monoclinic Pb(NH$_3$)$_2$F$_2$ (#12); r²SCAN+rVV10; n(Pb 6s) per atom summed over filled states: 1.9; centroid of the occupied Pb 6s PDOS (E$_{VBM}$ = 0): -5.42 eV; n(Pb 6p) per atom summed over filled states: 0.8; centroid of the occupied Pb 6p PDOS (E$_{VBM}$ = 0): -3.44 eV; n(N 2p) per atom summed over filled states: 4.3; centroid of the occupied N 2p PDOS (E$_{VBM}$ = 0): -4.95 eV
monoclinic C$_4$H$_8$Cl$_3$NO (#9); r²SCAN+rVV10; n(C 2p) per atom summed over filled states: 2.7; centroid of the occupied C 2p PDOS (E$_{VBM}$ = 0): -5.26 eV; n(H 1s) per atom summed over filled states: 0.7; centroid of the occupied H 1s PDOS (E$_{VBM}$ = 0): -5.07 eV; n(O 2p) per atom summed over filled states: 4.7; centroid of the occupied O 2p PDOS (E$_{VBM}$ = 0): -2.65 eV
monoclinic FePd$_4$In (#12); r2SCAN; n(In 5p) per atom summed over filled states: 2.2; occupied In 5p band center relative to the Fermi level: -3.66 eV
triclinic C$_{14}$H$_{13}$BrClN$_3$O$_3$ (#2); r²SCAN+rVV10; n(C 2p) per atom summed over filled states: 2.6; centroid of the occupied C 2p PDOS (E$_{VBM}$ = 0): -5.28 eV; n(H 1s) per atom summed over filled states: 0.6; centroid of the occupied H 1s PDOS (E$_{VBM}$ = 0): -6.08 eV; n(O 2p) per atom summed over filled states: 4.6; centroid of the occupied O 2p PDOS (E$_{VBM}$ = 0): -4.25 eV
monoclinic NaAg$_2$AuCl$_8$ (#10); r²SCAN+rVV10; n(Ag 4d) per atom summed over filled states: 9.5; centroid of the occupied Ag 4d PDOS (E$_{VBM}$ = 0): -3.16 eV; n(Au 5d) per atom summed over filled states: 9.0; centroid of the occupied Au 5d PDOS (E$_{VBM}$ = 0): -4.01 eV; n(Cl 3p) per atom summed over filled states: 5.4; centroid of the occupied Cl 3p PDOS (E$_{VBM}$ = 0): -2.23 eV
cubic FeCo$_2$Ir (#225); r2SCAN; n(Fe 3d) per atom summed over filled states: 6.6; occupied Fe 3d band center relative to the Fermi level: -3.38 eV; n(Co 3d) per atom summed over filled states: 7.6; occupied Co 3d band center relative to the Fermi level: -3.30 eV; n(Ir 5d) per atom summed over filled states: 8.1; occupied Ir 5d band center relative to the Fermi level: -3.70 eV
triclinic Cr$_2$Ni$_9$As (#2); r2SCAN; n(Cr 3d) per atom summed over filled states: 5.1; occupied Cr 3d band center relative to the Fermi level: -2.40 eV; n(Ni 3d) per atom summed over filled states: 8.8; occupied Ni 3d band center relative to the Fermi level: -2.04 eV; n(As 4s) per atom summed over filled states: 1.6; occupied As 4s band center relative to the Fermi level: -12.80 eV
triclinic C$_{16}$H$_{12}$Cl$_3$NO$_3$ (#2); r²SCAN+rVV10; n(C 2p) per atom summed over filled states: 2.7; centroid of the occupied C 2p PDOS (E$_{VBM}$ = 0): -4.99 eV; n(H 1s) per atom summed over filled states: 0.7; centroid of the occupied H 1s PDOS (E$_{VBM}$ = 0): -5.68 eV; n(O 2p) per atom summed over filled states: 4.5; centroid of the occupied O 2p PDOS (E$_{VBM}$ = 0): -4.05 eV
orthorhombic LaCeBr$_6$ (#38); r²SCAN+rVV10; n(Br 4p) per atom summed over filled states: 5.3; centroid of the occupied Br 4p PDOS (E$_{VBM}$ = 0): -2.93 eV
SrCa2YPd (P4/mmm); r2SCAN; n(Y 4d) per atom summed over filled states: 2.1; occupied Y 4d band center relative to the Fermi level: -1.26 eV; n(Pd 4d) per atom summed over filled states: 9.5; occupied Pd 4d band center relative to the Fermi level: -3.59 eV
monoclinic Ca$_2$Ir$_2$InGe$_3$ (#8); r2SCAN; n(Ir 5d) per atom summed over filled states: 8.2; occupied Ir 5d band center relative to the Fermi level: -2.87 eV; n(In 5s) per atom summed over filled states: 1.3; occupied In 5s band center relative to the Fermi level: -5.75 eV; n(In 5p) per atom summed over filled states: 2.3; occupied In 5p band center relative to the Fermi level: -3.11 eV
orthorhombic ScZrSe$_2$ (#44); r2SCAN; n(Sc 3d) per atom summed over filled states: 1.9; occupied Sc 3d band center relative to the Fermi level: -2.54 eV; n(Zr 4d) per atom summed over filled states: 3.1; occupied Zr 4d band center relative to the Fermi level: -2.60 eV; n(Se 4p) per atom summed over filled states: 4.6; occupied Se 4p band center relative to the Fermi level: -4.61 eV
monoclinic Ga$_2$Al$_2$GeO$_8$ (#12); r2SCAN; n(Ge 4s) per atom summed over filled states: 0.6; centroid of the occupied Ge 4s PDOS (E$_{VBM}$ = 0): -7.73 eV; n(Ge 4p) per atom summed over filled states: 1.0; centroid of the occupied Ge 4p PDOS (E$_{VBM}$ = 0): -4.52 eV; n(O 2p) per atom summed over filled states: 5.1; centroid of the occupied O 2p PDOS (E$_{VBM}$ = 0): -2.68 eV
monoclinic SrAg$_2$CuF$_6$ (#14); r²SCAN+U; n(Ag 4d) per atom summed over filled states: 9.9; centroid of the occupied Ag 4d PDOS (E$_{VBM}$ = 0): -0.93 eV; n(Cu 3d) per atom summed over filled states: 9.1; centroid of the occupied Cu 3d PDOS (E$_{VBM}$ = 0): -3.61 eV; n(F 2p) per atom summed over filled states: 5.7; centroid of the occupied F 2p PDOS (E$_{VBM}$ = 0): -3.72 eV
TlLaHgTe3 (Cmcm); r²SCAN+rVV10; n(Hg 5d) per atom summed over filled states: 9.9; centroid of the occupied Hg 5d PDOS (E$_{VBM}$ = 0): -6.93 eV; n(Te 5s) per atom summed over filled states: 1.8; centroid of the occupied Te 5s PDOS (E$_{VBM}$ = 0): -10.42 eV; n(Te 5p) per atom summed over filled states: 4.6; centroid of the occupied Te 5p PDOS (E$_{VBM}$ = 0): -1.67 eV
monoclinic Sr$_3$AlGe$_3$ (#12); r2SCAN; n(Al 3p) per atom summed over filled states: 2.2; occupied Al 3p band center relative to the Fermi level: -3.86 eV; n(Ge 4s) per atom summed over filled states: 1.5; occupied Ge 4s band center relative to the Fermi level: -8.43 eV; n(Ge 4p) per atom summed over filled states: 3.6; occupied Ge 4p band center relative to the Fermi level: -2.33 eV